Simulation summary

formula, method, remark, result
AgNbO3/BaHf0.5Ti0.5O3 heterojunction (substrate: KNbO3(001)), a dielectric-dependent hybrid + SOC, this method failed a lab check: barrier for electrons, electron barrier from AgNbO3 into BaHf0.5Ti0.5O3 1.109 eV
IrMg on amorphous Al2O3, r2SCAN meta-GGA, a learned potential made the glass; this method failed a lab check: effective work function on HfO₂, gate electrode EWF 3.421 eV
Tc/HfO2 stack, r2SCAN meta-GGA, a learned potential made the glass; this method failed a lab check: effective work function on HfO₂, gate electrode EWF 4.044 eV
InAs/ZnSeTe (87.5% Te) heterojunction (substrate: InAs(110)), HSE06 + SOC, this method failed a lab check: barrier for electrons, electron barrier from InAs into ZnSe0.125Te0.875 1.339 eV
Fd-3m Ge(100) on I-42d MgGeP2(001), r2SCAN+rVV10 with HSE06 band edges, this method missed its lab check, hole barrier from Ge into MgGeP2 1.16 eV; electron barrier from MgGeP2 into Ge -0.25 eV
Pm-3m BaNbO3(110) on I-42d CuInSe2(110), r2SCAN+rVV10 with HSE06 band edges, this method failed a lab check: a barrier's change between two metals on one substrate, electron Schottky barrier -0.67 eV; hole Schottky barrier 1.41 eV
KNbO3/Ba0.5Sr0.5TiO3 on KNbO3(001), a dielectric-dependent hybrid + SOC, this method failed a lab check: barrier for electrons, electron barrier from KNbO3 into Ba0.5Sr0.5TiO3 0.476 eV
In3Si/HfO2 stack, r2SCAN meta-GGA, a learned potential made the glass, work function of the separated electrode 4.047 eV; work of separation W_sep without relaxation 0.621 J/m²
Ti0.7Mg0.3O1.7 on top of 4H-SiC, dielectric-dependent PBE0, a learned potential made the glass, computed insulator band gap 4.989 eV
interface between Tl(0001) and TaSi2(0001) (C40 structure), r2SCAN+rVV10, -, work of interfacial separation per unit area 1.33 J/m²; work of adhesion (capped at twice the metal surface energy) 0.94 J/m²; equilibrium contact angle 0 deg; interface distance d_int 2.52 Å
P42/mnm MnF2(101) on I41/amd ZrSiO4(110), r2SCAN+rVV10 with HSE06 band edges, -, hole barrier from MnF2 into ZrSiO4 0.84 eV; electron barrier from ZrSiO4 into MnF2 -0.83 eV
interface between Rh(111) and CaCO3(10−14) (calcite structure), r2SCAN+rVV10, -, interface distance d_int 2.20 Å